Computed values

Q: What does r²SCAN on HSE06 geometries give for N on O's site in wurtzite ZnO (P63mc) (charge +2, spin 1/2, about Cs symmetry, nucleus: Zn with 3 O at 1.95 to 1.96 Å and 1 N at 2.13 Å, 2.13 Å from the atom with the most spin, mean of 2 alike) (remark: this charge is never the stable one; the isotropic part lacks core polarization)?
A: The isotropic hyperfine coupling constant of ⁶⁷Zn is 20.9 MHz and the b(⁶⁷Zn) (hyperfine convention A∥ = a + 2b) is 5.01 MHz.

Task: estimate the DD-PBE0 on HSE06 geometries result for Li on Zn's site next to interstitial H in InGaZnO4 (P2/m) (Ga and Zn ordered in rows, charge +1, spin 1/2, about C1 symmetry, nucleus: Zn with 4 O at 1.93 to 1.98 Å, 2.53 Å from the atom with the most spin) (remark: the isotropic part lacks core polarization).
Answer: isotropic hyperfine coupling constant of ⁶⁷Zn -16.6 MHz and b(⁶⁷Zn) (hyperfine convention A∥ = a + 2b) 1.83 MHz